Calculated properties

compound, space group, system, theory, remark, result
an O vacancy near the interface of GeO2 on Ge(001), -, "0.6 Å into the amorphous GeO2 from interface 1, total charge 0, reaction: Ge-Ge + H2 → Ge-H + H-Ge", r2SCAN, one path at one site in one model; the bonds that change differ from those named; may include a change elsewhere in the stack; not checked against measurements, energy of the initial state relative to the neutral site alone and H2 in the gas 0.15 eV; energy of the transition state relative to the neutral site alone and H2 in the gas 1.18 eV; energy of the final state relative to the neutral site alone and H2 in the gas -0.58 eV
adsorbed AlH2Br on Al-terminated Al3Ta(110), -, -, detailed balance with unit sticking on rev-vdW-DF2, this method missed its lab check on binding energies, log10 of the desorption rate constant in s⁻¹ (200 °C) -5.0; log10 of the desorption rate constant in s⁻¹ (300 °C) -1.1; log10 of the desorption rate constant in s⁻¹ (400 °C) 1.6
hydroxylated m-HfO2(-111) slab with 2.3 singly coordinated and 2.3 bridge-bonded OH groups per nm² of surface, -, "Hf atom (in HfI2; bonded to 2 I, and to 3 O of the surface) of the adsorbed product of the step O-H* + O-HfI3* → (O)2HfI2* + HI (earlier: HfI4 binds at O-H and loses I as HI), surface coverage 0.76 nm⁻²", r²SCAN+rVV10, the product may have lower forms, shortest bond length Hf-I 2.73 Å; longest bond length Hf-I 2.93 Å; shortest bond length Hf-O (to the surface) 1.88 Å; longest bond length Hf-O (to the surface) 2.12 Å; height above the adsorbate-free surface's top heavy atom 0.5 Å
non-crystalline SiO2 with 4.1 surface OH groups per square nanometer, -, "reaction O-H* + SiHCl3 → O-SiHCl2* + HCl, lateral cell area 1.45 nm², under 10 Pa of gas", transition-state theory on optB88-vdW//r²SCAN+rVV10, r2SCAN+rVV10 missed its lab check on sticking probabilities; one patch of a glass that a learned potential made; the reference surface relaxed to a lower form; the slab has a lower form, log10 of the reverse rate constant in s⁻¹ (250 °C) 2.2; log10 of the reaction probability per collision (250 °C) -7.1
OH⁺ + Sb + 2e⁻ fragmentation channel of gas-phase Sb(OH) under electron ionization, -, -, CCSD(T)//ωB97X-D3(BJ), not checked against measurements, thermochemical threshold energy at 0 K 15.90 eV
CH3NC(CH3)NCH2 adsorbed on the Co (0001) facet, -, -, RPBE//rev-vdW-DF2, the same calculation in rev-vdW-DF2 missed its lab check on binding energies, harmonic free energy of adsorption at 10 Pa (200 °C) 0.56 eV; harmonic free energy of adsorption at 10 Pa (300 °C) 0.85 eV; harmonic free energy of adsorption at 10 Pa (400 °C) 1.14 eV
Ta in place of one Co atom 3.0 Å below the Co/Si-terminated CoSi(100) surface, -, -, r²SCAN+rVV10 on rescaled rev-vdW-DF2 geometries, the same calculation in rev-vdW-DF2 missed its lab check on pure metals; the slab may have a lower magnetic state, "segregation energy (from the like site 4.3 Å deep, negative if this site is favored) -0.67 eV"
gaseous Zn(SMe)2, -, name: bis(methanethiolato)zinc, B2GP-PLYP-D3(BJ)//ωB97X-D3(BJ), not checked against measurements, vertical ionization energy 8.86 eV; adiabatic ionization energy 8.64 eV; adiabatic electron affinity 0.57 eV; anion vertical detachment energy 1.58 eV
gas-phase InCl2(OSiH3) fragmentation yielding InCl2 and SiH3O, -, -, r²SCAN-D4//ωB97X-D3(BJ), not checked against measurements, bond dissociation energy at 0 K 3.43 eV
otherwise clean Si(001)-2×1 with an in-plane strain of −3.0%, -, "reaction H* + H* → H2(g) (recombinative desorption) at the two atoms of one dimer (Si-H and Si-H), in-plane supercell area 2.22 nm²", r²SCAN+rVV10, not checked against measurements, "reaction energy (to the separated products) 2.02 eV; reaction energy (to the adsorbed products, before desorption) 1.95 eV; desorption energy of the gaseous product 0.07 eV"
amorphous indium gallium zinc oxide with an atomic ratio of In:Ga:Zn = 5:1:3, -, "O atom (neighbours Zn at 1.98 Å (which has 4 O), Zn at 2.02 Å (5 O), In at 2.14 Å (6 O), In at 2.28 Å (5 O); 2.56 Å from the defect) at interstitial H (charge -1; as H on metal; nearest metals In at 1.8 Å, Zn at 1.9 Å, In at 2.7 Å, Zn at 2.8 Å and Zn at 3.6 Å)", r2SCAN, "not checked against measurements; a learned potential made the glass; usually not the lowest form at this charge; without the cell's charged background, about 0.2 eV higher per unit of positive charge; with the core hole its sign may differ", initial-state O 1s binding-energy shift (relative to its element's mean in the defect-free film) -0.53 eV; initial-state O 1s binding-energy shift (relative to the same atom without the defect) -0.78 eV
gallium mononitride, -, "N_{i} center, charge 0, Cs symmetry, local vibrational mode: the 2nd highest of 4, mostly of atoms other than the defect's N", r2SCAN, -, harmonic wavenumber 794 cm-1; harmonic wavenumber (¹⁵N in place of ¹⁴N at an N 1.35 Å from the defect's N) 771 cm-1
displacement of one H2O from [Ni(H2O)6]²⁺(aq) by C8H4O4²⁻(aq) to form [Ni(C8H4O4)(H2O)5](aq), -, "ligand, in any protonation state: phthalate", ωB97M-V/SMD//B3LYP-D4 with 12 explicit outer waters, this method missed its lab check; the method's mean absolute error on like measurements is 1.8 log units, log10 of the binding constant at 25 °C 7.7; standard Gibbs energy of reaction at 25 °C -44.2 kJ/mol
amorphous Si3N4 with 4.3 NH2 and 4.3 NH per nm², -, "(cyclopentadienyl)trimethoxohafnium adsorbed, 1.16 nm² cell", transition-state theory on HSE06-D3(BJ)//r²SCAN+rVV10, not checked against measurements; one patch of a glass that a learned potential made; the slab has a lower form, Arrhenius activation energy of molecular desorption (250 °C) 1.23 eV; log10 of the rate constant of molecular desorption in s⁻¹ (150 °C) 8.0; log10 of the rate constant of molecular desorption in s⁻¹ (250 °C) 10.8; log10 of the rate constant of molecular desorption in s⁻¹ (350 °C) 12.7
O transfer to the surface (MoOCl4* → MoCl4* + O*) on the Si-terminated (112) slab of tetragonal MoSi2 with a preadsorbed Mo layer of 19.4 atoms nm⁻², -, slab cell with a surface area of 1.24 nm², optB88-vdW//rev-vdW-DF2, "the same calculation in rev-vdW-DF2 missed its lab check on clean surfaces' barriers; the surface itself rearranges; the layer rearranges into a lower form than its reference; an adsorbed state may be short-lived; it may split as it lands; the barrier may be far too high, as the path may not begin at the reactant's lowest pose; only an estimate, as no saddle converged", activation barrier from the adsorbed reactant 0.35 eV
LaAu2, "P6/mmm, #191", geometry optimized at the r²SCAN level, PBEsol, the lattice has imaginary phonons at 295 K in one or more functionals, mean Fermi velocity 5.97 ×10⁵ m/s